Calculations on Cs2BaIn2Br6 (space group C2/m) with HSE yield a calculated least direct gap of 3.25 eV and a calculated band gap with spin-orbit coupling of 3.22 eV.

Calculations on ordered K0.2Na0.8I (space group Immm) with HSE yield a calculated least direct gap of 4.70 eV, a calculated band gap with spin-orbit coupling of 4.35 eV and a calculated least direct gap with spin-orbit coupling of 4.35 eV.

With r2SCAN+rVV10, we obtain for C9H10ClFO2S (space group P-1) a calculated least direct gap of 4.02 eV.

Calculations on C16H11BrO2 (space group P-1) with HSE yield a calculated least direct gap of 3.53 eV and a calculated band gap with spin-orbit coupling of 3.53 eV.

With HSE, we obtain for CmBN2 (space group R-3c) a calculated least direct gap of 3.40 eV and a calculated band gap with spin-orbit coupling of 3.17 eV.

With HSE, we obtain for BaCoRuO6 (space group P312) a calculated least direct gap of 1.49 eV.

Calculations on KBaScF6 (space group P-31c) with HSE yield a calculated least direct gap of 8.81 eV and a calculated band gap with spin-orbit coupling of 8.81 eV.

Calculations on C12H10N2S6 (space group P-1) with r2SCAN+rVV10 yield a calculated least direct gap of 0.74 eV.